Computed values

* amorphous In-Ga-Zn oxide (In:Ga:Zn = 2:3:1), In atom (neighbours O at 2.13, 2.14, 2.16, 2.19, 2.19 and 2.62 Å; nearest metal Ga at 3.04 Å; 1.94 Å from the defect) at an O vacancy (charge +2; the missing O was bonded to 1 In and 2 Ga; nearest metals In at 1.9 Å, Ga at 2.5 Å, Ga at 2.6 Å, Ga at 3.0 Å and Ga at 3.3 Å): LAK ΔSCF on r²SCAN geometries (remark: not checked against measurements; a learned potential made the glass; without the cell's charged background, about 0.2 eV higher per unit of positive charge) In 3d XPS binding energy shift vs. the mean over In atoms in the defect-free film 0.55 eV
* In2O3 in the amorphous phase, In atom (neighbours O at 2.09, 2.13, 2.16 and 2.19 Å; H at 1.84 Å; nearest metal In at 3.19 Å; 1.84 Å from the defect) at an O vacancy with one H 2.5 Å away (charge -1; as H on metal; the missing O was bonded to 3 In; the metals nearest to the vacant site are In at 1.7 Å, In at 2.0 Å, In at 2.5 Å, In at 3.3 Å and In at 4.0 Å): LAK ΔSCF on r²SCAN geometries (remark: not checked against measurements; a learned potential made the glass; it may ionize in a larger cell; metals trap two of the electrons, and in HSE06 such forms are almost never as stable as charge +1; without the cell's charged background, about 0.2 eV higher per unit of positive charge) In 3d XPS binding energy shift vs. the mean over In atoms in the defect-free film 0.02 eV
* amorphous In-Zn oxide (In:Zn = 1:1), In atom (with a share of the trapped electrons; neighbours O at 2.15, 2.26, 2.28 and 2.31 Å; nearest metal Zn at 2.63 Å; 3.48 Å from the defect) at interstitial H (charge -1; as a hydroxyl; nearest metals Zn at 2.5 Å, Zn at 2.5 Å, In at 2.6 Å, In at 2.9 Å and In at 3.1 Å): LAK ΔSCF on r²SCAN geometries (remark: not checked against measurements; a learned potential made the glass; it may ionize in a larger cell; metals trap two of the electrons, and in HSE06 such forms are almost never as stable as charge +1; includes a lasting rearrangement of the glass; without the cell's charged background, about 0.2 eV higher per unit of positive charge) In 3d XPS binding energy shift vs. the mean over In atoms in the defect-free film -0.25 eV
* CuAu-I ordered InGaAs2 [P-4m2], gallium-site osmium, In and Ga in alternate (001) planes (the real alloy is mostly random), charge +1, atom: In with 4 As at 2.62 to 2.68 Å, 4.2 Å from the defect: r²SCAN ΔSCF (remark: such values missed their lab check, which had only other elements; one k-point can split like atoms by about 0.3 eV) ΔBE(In 3d) vs. defect-free bulk 0.13 eV, initial-state contribution to the In 3d core-level shift relative to the perfect crystal 0.19 eV, core-hole screening component of the indium 3d XPS chemical shift vs. the defect-free crystal -0.06 eV
* InGaZnO4 (amorphous, quench rate = 3 K/ps), nearest metal to an H on metal at interstitial H (charge -1): r²SCAN ΔSCF (remark: not checked against measurements; a learned potential made the glass; without the cell's charged background, about 0.2 eV higher per unit of positive charge; most sites include a lasting rearrangement of the glass; most sites probably have a lower form) ΔE_B(In 3d) relative to the In average in the defect-free film (mean of 8 sites where the atom is In) -0.12 eV, minimum In 3d core-level binding-energy shift over 8 In sites (relative to the In mean in the defect-free film) -0.35 eV, In 3d chemical shift with respect to the average In 3d binding energy in the defect-free film, highest of 8 sites where that atom is indium 0.55 eV, average In 3d binding energy of the 3 sites bonded to 4 O and 1 H minus the average for In in the defect-free film -0.21 eV, average In 3d binding energy of the 4 sites bonded to 5 O and 1 H minus the average for In in the defect-free film -0.22 eV
* amorphous In-Ga-Zn oxide (In:Ga:Zn = 1:1:2), In atom (with a share of the trapped electrons; neighbours O at 2.14, 2.24, 2.25 and 2.50 Å; nearest metal Zn at 2.92 Å; 3.23 Å from the defect) at interstitial H (charge -1; as a hydroxyl; nearest metals Zn at 2.4 Å, Zn at 2.5 Å, Zn at 2.5 Å, Ga at 2.5 Å and Zn at 2.9 Å): r²SCAN ΔSCF (remark: not checked against measurements; a learned potential made the glass; it may ionize in a larger cell; metals trap two of the electrons, and in HSE06 such forms are almost never as stable as charge +1; without the cell's charged background, about 0.2 eV higher per unit of positive charge) In 3d XPS binding energy shift vs. the mean over In atoms in the defect-free film -1.18 eV
* amorphous In-Ga oxide (In:Ga = 1:1), metal with a share of the trapped electrons at interstitial H (charge -1; with two electrons trapped on metals): HSE06 ΔSCF on r²SCAN geometries (remark: not checked against measurements; a learned potential made the glass; without the cell's charged background, about 0.2 eV higher per unit of positive charge; some sites may ionize in a larger cell; some sites aren't minima in HSE06; most sites include a lasting rearrangement of the glass; most sites are probably less stable than at charge +1) ΔE_B(In 3d) relative to the In average in the defect-free film (mean of 47 sites where the atom is In) -0.48 eV, minimum In 3d core-level binding-energy shift over 47 In sites (relative to the In mean in the defect-free film) -1.12 eV, In 3d chemical shift with respect to the average In 3d binding energy in the defect-free film, highest of 47 sites where that atom is indium 0.09 eV, mean In 3d core-level binding-energy shift over the 8 sites bonded to 3 O (relative to the In mean in the defect-free film) -0.65 eV, mean In 3d core-level binding-energy shift over the 26 sites bonded to 4 O (relative to the In mean in the defect-free film) -0.41 eV, mean In 3d core-level binding-energy shift over the 11 sites bonded to 5 O (relative to the In mean in the defect-free film) -0.50 eV
* a-InGaZnO (In:Ga:Zn = 4:1:1), In atom (neighbours O at 2.13, 2.14, 2.14 and 2.15 Å; H at 1.85 Å; nearest metal In at 3.28 Å; 1.85 Å from the defect) at interstitial H (charge -1; as H on metal; nearest metals In at 1.8 Å, In at 2.1 Å, Zn at 3.0 Å, In at 3.1 Å and In at 3.4 Å): r²SCAN ΔSCF (remark: not checked against measurements; a learned potential made the glass; usually not the lowest form at this charge; without the cell's charged background, about 0.2 eV higher per unit of positive charge) In 3d XPS binding energy shift vs. the mean over In atoms in the defect-free film -0.05 eV
* a-InGaZnO (In:Ga:Zn = 1:3:2), metal with a share of the trapped electrons at an O vacancy (charge 0): HSE06 ΔSCF on r²SCAN geometries (remark: not checked against measurements; a learned potential made the glass; some sites include a lasting rearrangement of the glass) ΔE_B(In 3d) relative to the In average in the defect-free film (mean of 15 sites where the atom is In) -0.39 eV, minimum In 3d core-level binding-energy shift over 15 In sites (relative to the In mean in the defect-free film) -0.74 eV, In 3d chemical shift with respect to the average In 3d binding energy in the defect-free film, highest of 15 sites where that atom is indium 0.05 eV, 1-standard-deviation spread of the In 3d XPS chemical shift over the 15 sites at which that atom is indium 0.24 eV, mean In 3d core-level binding-energy shift over the 6 sites bonded to 3 O (relative to the In mean in the defect-free film) -0.40 eV, mean In 3d core-level binding-energy shift over the 7 sites bonded to 4 O (relative to the In mean in the defect-free film) -0.34 eV
* amorphous In-Ga-Zn oxide (In:Ga:Zn = 3:2:1), In atom (with a share of the trapped electrons; neighbours O at 2.16, 2.16, 2.20 and 2.29 Å; nearest metal Ga at 2.91 Å; 1.46 Å from the defect) at an O vacancy (charge 0; the missing O was bonded to 2 In and 1 Ga; nearest metals In at 1.5 Å, In at 1.8 Å, Ga at 2.2 Å, In at 3.6 Å and Ga at 3.7 Å): r²SCAN ΔSCF (remark: not checked against measurements; a learned potential made the glass; the structure isn't a minimum in HSE06) In 3d XPS binding energy shift vs. the mean over In atoms in the defect-free film -0.27 eV
* a-InGaZnO (In:Ga:Zn = 2:1:3), In atom (neighbours O at 2.08, 2.10, 2.15, 2.23, 2.25 and 2.43 Å; nearest metal Zn at 2.83 Å; 2.58 Å from the defect) at interstitial H (charge +1; as a hydroxyl; nearest metals In at 2.6 Å, Ga at 2.6 Å, In at 2.7 Å, In at 3.1 Å and In at 3.2 Å): r²SCAN ΔSCF (remark: not checked against measurements; a learned potential made the glass; includes a lasting rearrangement of the glass; without the cell's charged background, about 0.2 eV higher per unit of positive charge) In 3d XPS binding energy shift vs. the mean over In atoms in the defect-free film 0.05 eV
* wurtzite GaN [P6_3mc], gallium self-interstitial adjacent to gallium-site indium, charge +1, atom: In with 4 N at 2.10 to 2.16 Å, part of the defect: PBEsol ΔSCF on r²SCAN geometries (remark: such values missed their lab check, which had only other elements) In 3d XPS chemical shift vs. In on the Ga site (q = 0) 0.51 eV